Simulation summary

transition-state theory on r2SCAN+rVV10 predicts that the reaction SiH3(NSi2H6) → SiH3* + NSi2H6* at a full inhibitor layer of butanethiol (bound by BuSH → C4H9S* + ½ H2; 6.1 per nm²), less one molecule per cell, on clean Cu(111) (1.48 nm² supercell, gas pressure 10 Pa) (remark: not checked against measurements; from a constrained structure, not a true saddle; the inhibitors move aside, over an unknown barrier; with estimated vibrations) has a lg(A/s⁻¹) for the forward reaction of the adsorbed reactant, T = 250 °C of 10.0 and a log10 of the surface reaction rate constant relative to the adsorbed state, k in s⁻¹, T = 250 °C of -9.4.
transition-state theory on r2SCAN+rVV10 predicts that the reaction O-H* + Ru(tmm)(CO)3 → O-Ru(CO)3(tmm·H)* (Ru(tmm)(CO)3 = tricarbonyl(trimethylenemethane)ruthenium) on aminated monoclinic HfO2(001), with 3.8 bridging NH2 and 3.8 bridging OH per nm² (1.06 nm² cell, gas at 10 Pa) (remark: this method missed its lab check on sticking probabilities; a lower path may exist; a lower, reacted state exists; crowded by its periodic images; the slab has a lower form; with estimated vibrations) has a lg(A/s⁻¹) for the forward reaction of the adsorbed reactant, T = 250 °C of 13.6 and a log10 of the surface reaction rate constant relative to the adsorbed state, k in s⁻¹, T = 250 °C of -10.3.
transition-state theory on r2SCAN+rVV10 gives the reaction HfCp(NMe2)3 → Hf(C5H5)(NMe2)2* + NMe2* (HfCp(NMe2)3 = (cyclopentadienyl)tris(dimethylamido)hafnium) on (2×2) oxygen-covered Ru(0001) surface (¼ ML in threefold hcp sites) (1.01 nm² supercell, gas pressure 10 Pa) (remark: this method missed its lab check on sticking probabilities; crowded by its periodic images; the adsorbed molecule has a nearly broken bond) a lg(A/s⁻¹) for the forward reaction of the adsorbed reactant, T = 250 °C of 13.0 and a log10 of the surface reaction rate constant relative to the adsorbed state, k in s⁻¹, T = 250 °C of 11.0.
transition-state theory on r2SCAN+rVV10 predicts that the reaction MoO2Br2 → MoO2Br* + Br* at a full inhibitor layer of acetylacetone (enol) (bound by Hacac → C5H7O2* + ½ H2; 3.4 per nm²), less one molecule per cell, on bare TiN(100) slab (1.78 nm² supercell, gas pressure 10 Pa) (remark: not checked against measurements; from a constrained structure, not a true saddle; the adsorbed precursor is ionized, so this holds only at about one per cell; the top may be a constrained point on the way into the layer; with estimated vibrations) has a lg(A/s⁻¹) for the forward reaction of the adsorbed reactant, T = 400 °C of 11.5 and a log10 of the surface reaction rate constant relative to the adsorbed state, k in s⁻¹, T = 400 °C of 11.7.
transition-state theory on r2SCAN+rVV10 gives the reaction Hf(MeCp)2Me2 → Hf(MeCp)Me2* + MeCp* (Hf(MeCp)2Me2 = dimethylbis(methylcyclopentadienyl)hafnium) at a full inhibitor layer of aniline (bound by aniline → C6H6N* + ½ H2; 2.7 per nm²) on bare W(110) (1.48 nm² cell, gas at 10 Pa) (remark: not checked against measurements; from a constrained structure, not a true saddle; the inhibitors move aside, over an unknown barrier; with estimated vibrations) a lg(A/s⁻¹) for the forward reaction of the adsorbed reactant, T = 250 °C of 11.3 and a log10 of the surface reaction rate constant relative to the adsorbed state, k in s⁻¹, T = 250 °C of -42.3.